formula  space group  theory  remark  result
Ti₂CoNi₃Si₆  Amm2  r²SCAN  doubtful: the average over energy may be far from the value at the Fermi level itself, and can even change the other way  density of states N(E) averaged over approximately EF ± 0.4 eV 0.285 states/eV per atom
Fe₂Co₄InSb  R3̄m  r²SCAN  doubtful  density of states N(E) averaged over approximately EF ± 0.4 eV 0.247 states/eV per atom; spin polarisation of the electronic states near the Fermi level 23.57 %